First-principles data

Crystal & Symmetry & Functional & Remark & Result \\
\hline
WTa$_{2}$ & #12 & r2SCAN meta-GGA & - & density of states N(E) averaged over approximately E$_{F}$ ± 0.2 eV 0.889 states/eV per atom \\
ZnPdRhCd & #216 & r2SCAN+rVV10 & - & density of states N(E) averaged over approximately E$_{F}$ ± 0.2 eV 0.211 states/eV per atom; ⟨v$_{F}$⟩ 8.384 10⁵ m/s \\
ordered SrRhGe$_{0.5}$Si$_{0.5}$ & #99 & optB86b-vdW & doubtful: it relaxed to a cell whose proportions differ from the given one's by over 8% & density of states N(E) averaged over approximately E$_{F}$ ± 0.2 eV 0.580 states/eV per atom \\
AlZnMg & #63 & DFT (PBEsol) & - & density of states N(E) averaged over approximately E$_{F}$ ± 0.2 eV 0.340 states/eV per atom; Drude ħω_p (rms average over x, y and z) 7.906 eV; ρ$_{0λ}$ averaged over transport directions 9.153 10⁻¹⁶ Ω m² \\